First-principles data

We ran WC on rhombohedral LaBiAl2O6 (R3) (remark: doubtful) and found that its electron band mass is 0.36 m_0.
When tetragonal LiCd2GaS4 (I-42m) is calculated with HSE03, the electron band mass is 0.23 m_0.
When tetragonal Ga2Al4P3As3 (P-4m2) is calculated with SOGGA, the electron band mass is 0.29 m_0.
We ran r²SCAN on tetragonal CsKGa2S4 (I422) and found that its electron band mass is 0.46 m_0.
We ran r²SCAN on cubic MgTiRhTl (F-43m) and found that its electron band mass is 1.25 m_0.
We ran r²SCAN on orthorhombic InAlPSb (Pmc2_1) (remark: doubtful) and found that its electron band mass is 0.28 m_0.
We ran mBEEF on tetragonal yttrium fluoroselenide (P4/nmm) and found that its electron band mass is 0.42 m_0.
We ran r2SCAN+D3(BJ)-ATM on monoclinic SnSi2Ge3N8 (Pm) and found that its electron band mass is 0.31 m_0.
When AlB2P2Sb (P3m1) is calculated with r²SCAN, the electron band mass is 0.36 m_0.
When cubic Mg6SiO8 (Fm-3m) is calculated with mBJ, the electron band mass is 0.45 m_0.
When monoclinic Sr2CaPbTe4 (P2/m) is calculated with HSE06 (remark: doubtful), the electron band mass is 0.38 m_0.
When monoclinic Ra2SrWO6 (C2/m) is calculated with rev-vdW-DF2 (remark: doubtful), the electron band mass is 0.71 m_0.
We ran r2SCAN+D3(BJ) on tetragonal Ba2GaO3Br (P4/nmm) and found that its electron band mass is 0.38 m_0.
When tetragonal Al5As4Sb (I-4m2) is calculated with PBEsol (remark: doubtful), the electron band mass is 0.34 m_0.
When monoclinic LaScInN3 (P2/m) is calculated with r²SCAN, the electron band mass is 0.53 m_0.
When Ba3Sc4O9 (R-3) is calculated with PBEsol (remark: doubtful), the electron band mass is 0.83 m_0.
When rhombohedral Zn2HfSiO6 (R3) is calculated with MGGAC, the electron band mass is 0.38 m_0.
When monoclinic BaBi2S2O4 (C2) is calculated with PBEsol+D3(BJ), the electron band mass is 0.25 m_0.
When tetragonal YGaO2S (P4mm) is calculated with vdW-DF3-opt2, the electron band mass is 0.24 m_0.
When Rb2SnTeO6 (R3) is calculated with TASK, the electron band mass is 0.62 m_0.
We ran r²SCAN on rhombohedral KAlSbH (R3m) and found that its electron band mass is 0.39 m_0.
When tetragonal Li2InGaO4 (I-4) is calculated with r2SCAN+D3(BJ)-ATM, the electron band mass is 0.38 m_0.
When trigonal Ba3OS2 (P-3m1) is calculated with r²SCAN, the electron band mass is 0.47 m_0.
When trigonal Cd2Zn2SSe3 (P3m1) is calculated with mTASK, the electron band mass is 0.18 m_0.
When monoclinic AuBO2 (C2/c) is calculated with MGGAC, the electron band mass is 0.77 m_0.
We ran PBEsol on CsCdSbCl6 (P312) (remark: doubtful) and found that its electron band mass is 1.17 m_0.
We ran HSE06 on tetragonal SrLiBi (I4_1md) and found that its electron band mass is 0.09 m_0.
When Pb2Zn2S3Te (Pm) is calculated with SCAN+rVV10, the electron band mass is 0.45 m_0.
When monoclinic Rb2TeBr3Cl3 (Cm) is calculated with r2SCAN+D3(BJ)-ATM (remark: doubtful), the electron band mass is 0.54 m_0.
We ran AM05 on tetragonal Ba2AlO3Cl (P4/nmm) and found that its electron band mass is 0.58 m_0.
When monoclinic Al3InP2Sb2 (Cm) is calculated with r²SCAN, the electron band mass is 0.37 m_0.
When trigonal Be6TeO5 (P31m) is calculated with r²SCAN, the electron band mass is 0.69 m_0.